Computed values

Task: estimate the DFT (PBEsol) result for CaPt3Al2 in P6/mmm.
Answer: single-crystal elastic constant C33 302.6 GPa, single-crystal elastic constant C44 66.29 GPa and Poisson's ratio νH in the Hill approximation 0.270

Task: estimate the DFT (PBEsol) result for CdSn4Te5 in I4/mmm.
Answer: single-crystal elastic constant C33 125.8 GPa, single-crystal elastic constant C44 13.65 GPa, Poisson's ratio νH in the Hill approximation 0.271, longitudinal sound velocity vl (polycrystalline) 3.509 km s⁻¹, vt (polycrystal) 1.966 km s⁻¹ and Debye temperature from elastic constants 209.1 K

Task: estimate the r2SCAN meta-GGA result for chalcopyrite CdSiAs₂.
Answer: single-crystal elastic constant C33 89.25 GPa, single-crystal elastic constant C44 47.81 GPa, Poisson's ratio νH in the Hill approximation 0.284, longitudinal sound velocity vl (polycrystalline) 4.788 km s⁻¹, vt (polycrystal) 2.632 km s⁻¹ and Debye temperature from elastic constants 302.9 K

Q: What does rVV10 give for Sb₄AsTe₇ in P-3m1, no. 164?
A: The single-crystal elastic constant C33 is 44.07 GPa, the single-crystal elastic constant C44 is 20.22 GPa and the Poisson's ratio νH in the Hill approximation is 0.352.